Computed values

crystal	case	functional	remark	E(+1/0) − EV, with EV of GaN [eV]
Ga-site vacancy close to the Al2SiO5/GaN(0001) interface	6.1 Å into the GaN from interface 1 (Ga-face (0001) GaN against Al2SiO5), site bonded to 4 N	r²SCAN	one site in one model; a metastable level in HSE06; a broken-symmetry spin state; the same calculation in HSE06 missed its lab check	0.05